Computed values

When the (0 0 1) surface of potassium uranate (space group I4/mmm) is calculated with r2SCAN+rVV10, the semilocal ionization energy is 4.28 eV and the electron affinity χ from a semilocal functional is 2.04 eV.